Relaxed structures from a DFT study of Sn on Ga's site at the As core of the Lomer edge dislocation in GaAs (F-43m)

They can include metastable forms and reference structures, such as a clean host or a free molecule. Learned potentials proposed many of the starting structures, and made any amorphous part.

The defect in the dipole's cell (As280Ga279Sn, charge +1), relaxed in r2SCAN:
560
Lattice="19.9079 -20.1493 -2.0116 19.9108 20.1493 1.9971 0 0 16.0337" pbc="T T T"
As 19.545 -19.481 -1.899
Ga 19.961 -17.974 0.042
As 22.06 -16.56 0.004
As 18.067 -16.51 0.001
Ga 24.439 -12.267 0
Ga 20.439 -12.236 0.001
Ga 16.537 -12.13 0.001
Ga 12.625 -11.977 -0.004
As 26.515 -10.875 -0.008
As 22.453 -10.805 -0.008
As 10.611 -10.672 -0.004
As 14.63 -10.673 -0.004
As 18.527 -10.748 -0.005
Ga 8.633 -6.675 -0.003
Ga 12.595 -6.672 -0.005
Ga 16.494 -6.561 -0.006
Ga 20.363 -6.471 -0.008
Ga 24.372 -6.464 -0.009
Ga 28.46 -6.377 -0.01
Ga 32.571 -6.383 -0.011
As 10.613 -5.359 -0.004
As 6.727 -5.224 -0.003
As 14.501 -5.222 -0.005
As 18.351 -5.035 -0.007
As 22.313 -5.025 -0.009
As 26.351 -4.973 -0.01
As 34.685 -4.983 -0.01
As 30.517 -4.856 -0.01
Ga 9.402 -1.24 -0.004
Ga 11.835 -1.238 -0.004
Ga 1.579 -0.775 0.011
Ga 5.568 -0.827 -0.001
Ga 15.677 -0.821 -0.007
Ga 19.687 -0.741 -0.008
Ga 23.721 -0.697 -0.009
Ga 37.26 -0.744 -0.005
Ga 27.809 -0.622 -0.01
Ga 33.203 -0.634 -0.01
As 19.558 -19.41 2.009
Ga 18.289 -15.085 2.005
Ga 22.265 -15.126 2.006
As 20.328 -13.668 1.998
As 24.352 -13.73 1.997
As 16.47 -13.516 1.999
Ga 18.526 -9.353 1.999
Ga 22.452 -9.358 1.997
Ga 26.499 -9.386 1.996
Ga 30.52 -9.402 1.994
Ga 10.613 -9.33 2
Ga 14.621 -9.327 2
As 8.604 -8.016 2.001
As 12.619 -8.012 2
As 16.573 -7.93 1.999
As 20.467 -7.895 1.997
As 24.461 -7.924 1.995
As 28.509 -7.872 1.994
Ga 10.616 -4.027 2
Ga 6.849 -3.864 2.001
Ga 14.386 -3.861 1.999
Ga 18.157 -3.623 1.997
Ga 22.125 -3.593 1.995
Ga 26.212 -3.518 1.994
Ga 34.813 -3.533 1.997
Ga 30.508 -3.364 1.994
As 8.791 -2.51 2.001
As 12.439 -2.512 2.001
As 5.124 -2.213 2.004
As 16.108 -2.212 1.998
As 20.045 -2.146 1.997
As 24.052 -2.115 1.995
As 36.983 -2.137 2.007
As 28.214 -2.023 1.994
As 32.816 -2.03 1.996
Ga 8.195 1.91 2.003
Ga 13.051 1.909 1.999
Ga 4.071 2.1 2.012
Ga 17.177 2.099 1.997
Ga 21.187 2.146 1.996
Ga 25.123 2.206 1.996
Ga 35.915 2.206 2
Ga 28.785 2.681 1.995
Ga 32.252 2.676 1.993
As 10.617 3.107 2.001
As 6.248 3.469 2.004
As 14.991 3.468 1.999
As 19.094 3.585 1.997
As 23.063 3.637 1.996
As 26.764 3.933 1.994
As 34.275 3.931 1.994
As 30.522 4.275 1.993
Ga 8.601 7.722 2.003
Ga 12.632 7.718 2
Ga 16.708 7.865 1.998
Ga 20.7 7.898 1.997
Ga 24.594 8.007 1.995
Ga 28.508 8.17 1.994
As 10.616 9.245 2.001
As 14.628 9.265 1.999
As 18.686 9.336 1.998
As 22.607 9.395 1.995
As 26.501 9.47 1.994
Ga 24.646 13.583 1.994
Ga 16.759 13.675 1.998
Ga 20.776 13.669 1.997
As 18.823 15.117 1.998
As 22.787 15.11 1.996
Ga 19.956 -17.995 4
As 22.051 -16.562 3.999
As 18.073 -16.51 4.002
Ga 24.434 -12.273 3.999
Ga 20.439 -12.24 4
Ga 16.54 -12.135 4.002
Ga 12.626 -11.977 4.003
As 26.512 -10.878 3.998
As 18.528 -10.75 4.002
As 22.452 -10.807 3.999
As 10.611 -10.672 4.004
As 14.632 -10.676 4.003
Ga 8.632 -6.674 4.005
Ga 12.595 -6.67 4.003
Ga 16.494 -6.56 4.002
Ga 20.363 -6.471 4
Ga 24.373 -6.463 3.998
Ga 28.462 -6.375 3.998
Ga 32.572 -6.382 3.998
As 10.612 -5.358 4.004
As 6.727 -5.223 4.005
As 14.5 -5.221 4.003
As 18.351 -5.034 4.001
As 22.314 -5.024 4
As 26.351 -4.972 3.998
As 34.687 -4.982 4
As 30.519 -4.854 3.998
Ga 9.401 -1.238 4.005
Ga 11.835 -1.237 4.005
Ga 5.563 -0.822 4.008
Ga 15.677 -0.821 4.002
Ga 1.551 -0.743 4.011
Ga 19.687 -0.741 4.001
Ga 23.721 -0.697 3.999
Ga 37.316 -0.699 4
Ga 27.81 -0.621 3.998
Ga 33.221 -0.625 3.998
As 7.754 0.531 4.007
As 13.481 0.53 4.003
As 3.684 0.695 4.01
As 17.552 0.696 4.001
As 21.581 0.746 4
As 25.617 0.818 4
As 35.425 0.816 3.998
As 29.275 1.342 3.998
As 31.763 1.341 3.997
Ga 10.618 4.634 4.005
Ga 6.408 4.915 4.008
Ga 14.829 4.91 4.003
Ga 18.881 5.008 4.001
Ga 22.847 5.053 4
Ga 26.675 5.306 3.998
Ga 34.366 5.307 3.998
Ga 30.522 5.575 3.997
As 8.583 6.216 4.005
As 12.65 6.214 4.004
As 16.792 6.412 4.002
As 20.81 6.476 4.001
As 24.661 6.63 3.999
As 28.513 6.835 3.998
As 32.53 6.837 3.996
Ga 14.638 10.754 4.004
Ga 18.686 10.78 4.002
Ga 22.611 10.787 4
Ga 26.514 10.815 3.998
As 16.675 12.219 4.003
As 20.67 12.248 4.001
As 24.562 12.216 3.998
As 12.625 12.272 4.005
Ga 19.013 16.542 4.003
Ga 22.993 16.513 4.005
As 21.1 17.988 4.013
As 19.559 -19.41 5.991
Ga 18.289 -15.084 5.999
Ga 22.265 -15.126 5.993
As 20.328 -13.667 6.003
As 24.352 -13.73 6.001
As 16.47 -13.516 6.005
Ga 18.527 -9.353 6.004
Ga 22.452 -9.358 6.001
Ga 26.499 -9.386 6
Ga 30.52 -9.402 6.001
Ga 10.613 -9.329 6.008
Ga 14.621 -9.327 6.005
As 8.604 -8.015 6.009
As 12.619 -8.012 6.007
As 16.574 -7.93 6.006
As 20.467 -7.895 6.004
As 24.462 -7.924 6.002
As 28.509 -7.872 6.001
Ga 10.615 -4.027 6.009
Ga 6.848 -3.864 6.009
Ga 14.386 -3.861 6.008
Ga 18.157 -3.622 6.005
Ga 22.125 -3.593 6.004
Ga 26.212 -3.517 6.002
Ga 34.822 -3.523 6
Ga 30.511 -3.361 6.001
As 8.791 -2.509 6.008
As 12.439 -2.511 6.009
As 5.124 -2.213 6.011
As 16.108 -2.212 6.006
As 20.045 -2.146 6.005
As 24.053 -2.115 6.004
As 36.991 -2.123 5.999
As 28.215 -2.023 6.002
As 32.822 -2.027 6
Ga 8.192 1.912 6.01
Ga 13.051 1.91 6.007
Ga 4.064 2.103 6.012
Ga 17.177 2.099 6.005
Ga 21.187 2.146 6.004
Ga 25.123 2.206 6.004
Ga 35.921 2.209 5.999
Ga 28.786 2.681 6.002
Ga 32.254 2.678 6.001
As 10.616 3.108 6.008
As 6.245 3.47 6.01
As 14.991 3.468 6.007
As 19.094 3.585 6.006
As 23.064 3.637 6.004
As 26.765 3.932 6.002
As 34.277 3.931 6
As 30.522 4.275 6.001
Ga 8.599 7.722 6.009
Ga 12.631 7.718 6.008
Ga 16.708 7.865 6.006
Ga 20.7 7.898 6.005
Ga 24.594 8.007 6.003
Ga 28.509 8.169 6.002
As 10.615 9.244 6.009
As 14.628 9.265 6.007
As 18.686 9.336 6.006
As 22.608 9.395 6.003
As 26.501 9.469 6.002
Ga 24.648 13.58 6.004
Ga 16.761 13.677 6.008
Ga 20.776 13.669 6.006
As 18.824 15.118 6.008
As 22.79 15.106 6.008
Ga 19.96 -17.973 7.957
As 22.061 -16.56 7.995
As 18.067 -16.51 8.002
Ga 24.439 -12.266 7.997
Ga 20.439 -12.236 8
Ga 16.538 -12.13 8.003
Ga 12.625 -11.977 8.01
As 26.516 -10.875 8.004
As 22.453 -10.805 8.006
As 10.611 -10.672 8.012
As 14.63 -10.673 8.009
As 18.527 -10.748 8.009
Ga 8.633 -6.674 8.014
Ga 12.596 -6.671 8.011
Ga 16.495 -6.561 8.01
Ga 20.363 -6.471 8.008
Ga 24.373 -6.464 8.006
Ga 28.461 -6.376 8.005
Ga 32.572 -6.382 8.003
As 10.613 -5.359 8.012
As 6.727 -5.223 8.013
As 14.501 -5.222 8.012
As 18.351 -5.035 8.009
As 22.314 -5.025 8.008
As 26.351 -4.972 8.006
As 34.687 -4.982 8.001
As 30.518 -4.855 8.005
Ga 9.401 -1.237 8.012
Ga 11.835 -1.237 8.013
Ga 5.563 -0.822 8.014
Ga 15.677 -0.821 8.01
Ga 1.552 -0.743 8.012
Ga 19.687 -0.741 8.009
Ga 23.721 -0.697 8.008
Ga 37.316 -0.699 7.997
Ga 27.81 -0.621 8.006
Ga 33.22 -0.625 8.003
As 7.754 0.531 8.014
As 13.481 0.53 8.011
As 3.684 0.695 8.013
As 17.552 0.696 8.009
As 21.581 0.746 8.008
As 25.617 0.818 8.008
As 35.424 0.816 7.999
As 29.275 1.342 8.006
As 31.762 1.341 8.004
Ga 10.618 4.634 8.012
Ga 6.408 4.915 8.012
Ga 14.829 4.91 8.011
Ga 18.881 5.008 8.01
Ga 22.847 5.053 8.009
Ga 26.675 5.306 8.006
Ga 34.366 5.307 8.002
Ga 30.521 5.575 8.005
As 8.583 6.216 8.013
As 12.65 6.214 8.012
As 16.792 6.412 8.011
As 20.81 6.477 8.009
As 24.661 6.631 8.007
As 28.513 6.836 8.006
As 32.53 6.837 8.004
Ga 14.638 10.754 8.012
Ga 18.686 10.78 8.011
Ga 22.611 10.786 8.008
Ga 26.516 10.813 8.007
As 16.676 12.218 8.011
As 20.67 12.247 8.009
As 24.564 12.212 8.007
As 12.625 12.271 8.012
Ga 22.988 16.522 8.009
Ga 19.014 16.551 8.01
As 21.098 17.999 8.009
As 19.546 -19.481 9.898
Ga 18.286 -15.064 9.978
Ga 22.28 -15.092 9.96
As 20.329 -13.66 10.011
As 24.368 -13.718 10.004
As 16.462 -13.507 10.01
Ga 18.528 -9.354 10.013
Ga 22.453 -9.358 10.01
Ga 26.498 -9.388 10.01
Ga 30.52 -9.402 10.009
Ga 10.613 -9.33 10.017
Ga 14.622 -9.329 10.015
As 8.604 -8.016 10.018
As 12.62 -8.013 10.016
As 16.574 -7.931 10.015
As 20.467 -7.896 10.013
As 24.462 -7.924 10.011
As 28.508 -7.873 10.01
Ga 10.616 -4.028 10.017
Ga 6.848 -3.865 10.018
Ga 14.386 -3.862 10.016
Ga 18.157 -3.623 10.014
Ga 22.125 -3.593 10.012
Ga 26.211 -3.518 10.01
Ga 34.814 -3.532 10.004
Ga 30.508 -3.364 10.008
As 8.792 -2.51 10.015
As 12.439 -2.512 10.017
As 5.124 -2.213 10.018
As 16.108 -2.212 10.014
As 20.045 -2.147 10.013
As 24.052 -2.115 10.012
As 36.983 -2.136 9.99
As 28.214 -2.023 10.01
As 32.817 -2.03 10.005
Ga 8.195 1.911 10.017
Ga 13.051 1.909 10.015
Ga 4.072 2.1 10.011
Ga 17.177 2.099 10.014
Ga 21.186 2.147 10.013
Ga 25.123 2.206 10.012
Ga 35.913 2.205 9.998
Ga 28.785 2.682 10.009
Ga 32.252 2.676 10.008
As 10.617 3.107 10.016
As 6.249 3.469 10.016
As 14.991 3.468 10.015
As 19.094 3.585 10.014
As 23.063 3.637 10.013
As 26.764 3.933 10.01
As 34.275 3.931 10.007
As 30.521 4.275 10.009
Ga 8.601 7.722 10.015
Ga 12.632 7.718 10.016
Ga 16.708 7.865 10.015
Ga 20.7 7.898 10.013
Ga 24.594 8.007 10.011
Ga 28.508 8.17 10.01
As 10.616 9.244 10.017
As 14.628 9.265 10.016
As 18.686 9.336 10.015
As 22.607 9.395 10.012
As 26.501 9.47 10.012
Ga 24.648 13.58 10.01
Ga 16.761 13.677 10.015
Ga 20.776 13.669 10.013
As 18.824 15.118 10.012
As 22.79 15.106 10.009
Sn 19.992 -18.003 12.016
As 22.186 -16.476 12.015
As 17.969 -16.441 12.018
Ga 24.435 -12.268 12.016
Ga 20.442 -12.234 12.017
Ga 16.541 -12.133 12.019
Ga 12.626 -11.977 12.02
As 26.514 -10.878 12.015
As 22.454 -10.804 12.016
As 10.612 -10.673 12.021
As 14.632 -10.675 12.019
As 18.529 -10.75 12.019
Ga 8.633 -6.675 12.022
Ga 12.595 -6.672 12.02
Ga 16.495 -6.561 12.019
Ga 20.363 -6.471 12.017
Ga 24.372 -6.464 12.015
Ga 28.46 -6.377 12.014
Ga 32.571 -6.383 12.012
As 10.613 -5.359 12.021
As 6.727 -5.224 12.022
As 14.501 -5.223 12.02
As 18.351 -5.035 12.018
As 22.314 -5.025 12.016
As 26.351 -4.973 12.015
As 34.685 -4.983 12.01
As 30.517 -4.856 12.013
Ga 9.402 -1.24 12.02
Ga 11.835 -1.238 12.021
Ga 1.581 -0.774 12.014
Ga 5.569 -0.828 12.023
Ga 15.677 -0.821 12.018
Ga 19.687 -0.741 12.017
Ga 23.72 -0.697 12.016
Ga 37.262 -0.742 12.002
Ga 27.809 -0.622 12.014
Ga 33.204 -0.633 12.011
As 7.757 0.531 12.023
As 13.482 0.529 12.019
As 3.689 0.697 12.02
As 17.552 0.696 12.018
As 21.581 0.746 12.017
As 25.616 0.818 12.016
As 35.408 0.811 12
As 29.27 1.344 12.014
As 31.756 1.34 12.012
Ga 10.62 4.633 12.02
Ga 6.416 4.912 12.018
Ga 14.83 4.91 12.019
Ga 18.881 5.008 12.018
Ga 22.847 5.053 12.017
Ga 26.675 5.306 12.015
Ga 34.363 5.307 12.008
Ga 30.52 5.575 12.013
As 8.586 6.217 12.021
As 12.651 6.214 12.02
As 16.793 6.412 12.019
As 20.81 6.476 12.018
As 24.661 6.631 12.016
As 28.512 6.836 12.015
As 32.529 6.838 12.012
Ga 14.638 10.754 12.02
Ga 18.686 10.78 12.019
Ga 22.611 10.787 12.016
Ga 26.514 10.815 12.016
As 16.675 12.219 12.019
As 20.67 12.248 12.017
As 24.562 12.216 12.016
As 12.625 12.272 12.02
Ga 19.013 16.543 12.017
Ga 22.993 16.513 12.012
As 21.101 17.989 12.006
As 20.329 -13.66 14.024
As 24.367 -13.718 14.026
As 16.462 -13.506 14.028
Ga 18.527 -9.354 14.024
Ga 22.452 -9.358 14.022
Ga 26.498 -9.388 14.02
Ga 30.52 -9.402 14.018
Ga 10.613 -9.33 14.025
Ga 14.622 -9.329 14.024
As 8.604 -8.016 14.026
As 12.62 -8.014 14.024
As 16.574 -7.931 14.023
As 20.467 -7.896 14.022
As 24.462 -7.925 14.02
As 28.508 -7.873 14.019
Ga 10.616 -4.028 14.025
Ga 6.849 -3.866 14.026
Ga 14.386 -3.862 14.024
Ga 18.157 -3.623 14.022
Ga 22.125 -3.593 14.021
Ga 26.211 -3.518 14.019
Ga 34.806 -3.537 14.017
Ga 30.505 -3.366 14.018
As 8.791 -2.51 14.025
As 12.439 -2.512 14.025
As 5.125 -2.214 14.028
As 16.108 -2.212 14.023
As 20.044 -2.147 14.022
As 24.052 -2.115 14.02
As 36.978 -2.143 14.015
As 28.214 -2.023 14.019
As 32.813 -2.032 14.017
Ga 8.212 1.907 14.027
Ga 13.054 1.908 14.024
Ga 4.12 2.074 14.029
Ga 17.177 2.098 14.022
Ga 21.186 2.146 14.021
Ga 25.121 2.205 14.021
Ga 35.864 2.177 14.016
Ga 28.781 2.681 14.019
Ga 32.242 2.675 14.017
As 10.623 3.108 14.025
As 6.27 3.47 14.027
As 14.991 3.468 14.024
As 19.094 3.585 14.022
As 23.062 3.637 14.021
As 26.761 3.934 14.019
As 34.262 3.936 14.017
As 30.515 4.277 14.018
Ga 8.601 7.721 14.026
Ga 12.632 7.718 14.025
Ga 16.708 7.865 14.023
Ga 20.7 7.898 14.022
Ga 24.594 8.007 14.02
Ga 28.508 8.17 14.019
As 10.615 9.244 14.025
As 14.628 9.265 14.024
As 18.686 9.336 14.023
As 22.607 9.395 14.02
As 26.501 9.47 14.02
Ga 24.646 13.583 14.02
Ga 16.759 13.675 14.024
Ga 20.776 13.669 14.022
As 18.823 15.117 14.021
As 22.787 15.111 14.021
Ga 18.286 -15.063 14.059
Ga 22.279 -15.093 14.072
As 7.757 0.531 16.031
As 13.482 0.529 16.028
As 3.688 0.696 16.038
As 17.552 0.696 16.026
As 21.581 0.746 16.025
As 25.616 0.818 16.025
As 35.408 0.812 16.032
As 29.27 1.344 16.023
As 31.756 1.34 16.023
Ga 10.62 4.634 16.031
Ga 6.415 4.912 16.036
Ga 14.83 4.91 16.028
Ga 18.881 5.008 16.027
Ga 22.847 5.053 16.025
Ga 26.675 5.306 16.024
Ga 34.363 5.306 16.026
Ga 30.52 5.576 16.023
As 8.586 6.217 16.031
As 12.651 6.214 16.029
As 16.792 6.412 16.028
As 20.81 6.476 16.026
As 24.661 6.631 16.024
As 28.512 6.836 16.023
As 32.529 6.838 16.022
Ga 14.637 10.753 16.029
Ga 18.685 10.78 16.027
Ga 22.611 10.787 16.025
Ga 26.514 10.815 16.024
As 16.675 12.218 16.028
As 20.67 12.248 16.026
As 24.562 12.215 16.024
As 12.625 12.272 16.029
Ga 19.012 16.541 16.027
Ga 22.989 16.52 16.026
As 21.095 18.001 16.026
